Computed values

According to scalar-relativistic r²SCAN, a neutral Sr atom interacting with a neutral Pd atom in vacuum (lowest state identified, negative values mean the palladium end is negative) has a dipole moment at R = 0.3 Å of 2.13 D, a dipole moment at R = 0.35 Å of 1.49 D, a dipole moment at R = 0.4 Å of -0.05 D, a dipole moment at R = 0.45 Å of -1.47 D, a dipole moment at R = 0.5 Å of -2.79 D and a dipole moment at R = 0.6 Å of -3.65 D. At the ωB97M-V without VV10//ωB97X-D3(BJ) level, gaseous HfCpF (name: (cyclopentadienyl)fluorohafnium) (remark: spin-contaminated) shows a permanent dipole moment of 3.08 D. According to ωB97M-V without VV10//ωB97X-D3(BJ), gaseous ZnMe(hfac) (name: (hexafluoroacetylacetonato)(methyl)zinc) has a permanent dipole moment of 0.28 D. At the ωB97M-V without VV10//ωB97X-D3(BJ) level, gaseous AlH(tBu) (name: (tert-butyl)hydridoaluminium) shows a permanent dipole moment of 0.69 D.